{"formula": "CaMgF4", "sg": "C2/c, #15", "xc": "HSE06", "shortest interatomic distance [Å]": 1.933}
{"formula": "V5MoFe4 (110)", "sg": "P4/mmm, #123", "case": "film thickness 4.1 Å", "xc": "vdW-DF2", "remark": "doubtful", "WF [eV]": 4.76}
{"formula": "TiCu7Au2", "sg": "C2/m, #12", "xc": "MACE-MPA-0 (machine-learned potential)", "B0 [GPa]": 136}
{"formula": "Ca2Rh3Pt", "sg": "R-3m, #166", "xc": "optB88-vdW", "DOS near EF (about ±0.4 eV) [states/eV per atom]": 0.852}
{"formula": "Co5Ga4Ge (110)", "sg": "P4/mmm, #123", "case": "film thickness 8.0 Å", "xc": "HSE06", "DOS near EF (about ±0.2 eV) [states/eV per atom]": 0.181, "degree of spin polarisation around EF [%]": 35.90, "largest atomic spin magnetic moment [μ_B]": 1.809}
{"formula": "Ni8AgCu3Sn4", "sg": "P4/mmm", "case": "As substituting for Sn (next to 4 Ag, 2 Cu and 8 Ni), 1 in 8", "xc": "PBEsol", "DOS near EF (about ±0.4 eV) [states/eV per atom]": 0.571}
{"formula": "InSiTe3", "sg": "P-31m, #162", "case": "lutetium at the indium position, 1 in every 6 substituted", "xc": "PET-OMat-S+D3(BJ) (machine-learned potential)", "ΔE_sub [eV]": -2.60}
{"formula": "CsHgBrI2 (010)", "sg": "P21/m, #11", "case": "film thickness 16.8 Å", "xc": "v2-sregTM", "calculated energy band gap [eV]": 2.43}
{"formula": "BaRhTeO6 (11-20)", "sg": "P312, #149", "case": "film thickness 10.5 Å", "xc": "PBEsol", "calculated minimum direct band gap [eV]": 0.696}
{"formula": "Mo2IrRh5", "sg": "Amm2", "case": "neutral Mo-on-Rh antisite (site 2 of 3), 32-atom cell", "xc": "r2SCAN+SOC", "DOS near EF (about ±0.4 eV) [states/eV per atom]": 0.707}
{"formula": "La3Bi2S", "sg": "P-3m1, #164", "xc": "MACE-MPA-0 (machine-learned potential)", "elastic constant C44 [GPa]": 43.22, "ν_VRH": 0.271, "longitudinal sound speed in the polycrystalline material [km/s]": 3.448, "polycrystalline transverse sound velocity [km/s]": 1.934, "Debye temperature derived from elastic moduli [K]": 200.4}
{"formula": "vanadium(III) oxyfluoride (001)", "sg": "P41212, #92", "case": "film thickness 7.6 Å", "xc": "HSE06", "largest atomic spin magnetic moment [μ_B]": 1.663}